compound; symmetry; method; remark; energy of mixing from SrBi2S6 and SrAs2S6 in the P-31m structure [meV/atom]
trigonal SrBiAsS6; P312; DFT (PBEsol); doubtful: the cell and its end members may not have kept one structure; 11.71